rev-vdW-DF2 predicts that solid In2(C5H10N)2(Me)4 (C5H10N has SMILES [NH-]C1CCCC1) (molecular crystal, space group P21, hypothetical packing copied from the Al analogue) (remark: the real compound may be bridged, and far less volatile) has a mean In-C bond length of 2.182 Å, a mean In-N bond length of 2.250 Å, a shortest intermolecular C-H contact of 2.54 Å, a shortest intermolecular H-H contact of 2.18 Å, a shortest intermolecular N-C contact of 3.55 Å and a shortest intermolecular In-C contact of 4.25 Å.